- trigonal B₂Al₄N₃As₃ (P3m1): DFT-r2SCAN density of states within about 0.4 eV of the Fermi level 0.181 states/eV per atom
- orthorhombic scandium germanide (ScGe₂) (Cmcm), +2% isotropic strain within the (001) plane: HSE12s (remark: without LO-TO splitting) top optical phonon 272 cm⁻¹
- trigonal V₂CN (P3m1): DFT-r2SCAN density 6.055 g/cm³, mean distance to the nearest neighbour 2.046 Å, lattice constant a 2.912 Å, lattice constant c 14.33 Å, mean distance from the V site to its 6 nearest neighbours 2.062 Å
- In3P2Sb (Imm2): optB88-vdW calculated band gap 0.00 eV